Simulation summary

Ta0.71Si0.24Ga0.05O2.33 glass | r²SCAN+rVV10 (remark: a learned potential made the glass) | density 6.10 g/cm3
Al0.55Ge0.4Si0.05O1.725 glass | r²SCAN+rVV10 (remark: a learned potential made the glass; this method failed its lab check; its conductivities tend to be low) | AF thermal conductivity at 600 K 1.19 W/m-K